{"compound": "Bi₃PbIn₄", "space_group": "I4/mcm", "method": "r2SCAN+rVV10", "D_calc [g/cm^3]": 9.23, "energy relative to the most stable decomposition products [meV atom⁻¹]": 53, "energy of cohesion [eV atom⁻¹]": 2.64, "N(EF) [per eV per atom]": 0.41}